DFT results

With r2SCAN, we obtain for the (10-10) surface of ZrTaPd6 (P63/mmc) a surface formation energy of 1.86 J/m2. With r2SCAN, we obtain for Fe2MnAl (1 1 0) (No. 139) a surface formation energy of 2.10 J/m2. Calculations on the (011) surface of Ba2BiInSe5 (Pnma) with r2SCAN+rVV10 yield a surface formation energy of 0.34 J/m2. Calculations on ordered Hf0.5Zr0.5O2 (1 1 0) (No. 2) with r2SCAN yield a surface formation energy of 1.51 J/m2.